| compound | symmetry | case | functional | emission linewidth at 300 K for electron capture by the 0 charge state [eV] |
|---|---|---|---|---|
| MgCdSi2As4 | I-4 | As vacancy | r2SCAN with HSE06 band edges | 0.30 |